Calculated properties

LAK on r²SCAN+rVV10 geometries run on HfS₂ (P-3m1) with 4.17% of the Hf sites occupied by Re (6.2×10²⁰ cm⁻³), layered bulk, neutral dopants in a periodic supercell, undoped r2SCAN+rVV10 lattice parameters, without SOC (remark: not checked against measurements) finished: average energy of the next-to-lowest minority-spin Re d band within the conduction band, from the valence band edge = 2.22 eV, E_bottom of the second-lowest minority-spin Re d level in the CB measured from the VBM = 2.17 eV, top of the second-lowest minority-spin Re d state within the conduction band, measured from the VBM = 2.40 eV, filling of the second-lowest minority-spin Re d level in the conduction band = 0.0 %, share of the second-lowest minority-spin Re d level in the conduction band residing on Re = 28 %